{"formula": "low-temperature monoclinic BaBiO3", "sg": "P2_1/c, No. 14", "case": "+1% (001) biaxial strain", "xc": "HSE06 hybrid DFT", "computed energy band gap [eV]": 0.68}
{"formula": "Pb2HgSnTe4", "sg": "P2/m, No. 10", "xc": "HSEsol", "computed energy band gap [eV]": 0.00}
{"formula": "Ga3N2P", "sg": "R32", "xc": "HSE06 hybrid DFT", "computed energy band gap [eV]": 2.84}
{"formula": "IrInS4", "sg": "P2/m, No. 10", "xc": "HSE06 hybrid DFT", "computed energy band gap [eV]": 1.25}